DFT results

r2SCAN meta-GGA gives In₂Al₂B₃N₇ (No. 44) a volume per atom of 9.5 Å3/atom. HSE06 hybrid DFT gives Hg₃ZnS₄ (mercury zinc sulfide) (No. 38) (ordered Imm2 structure) a volume per atom of 24.4 Å3/atom.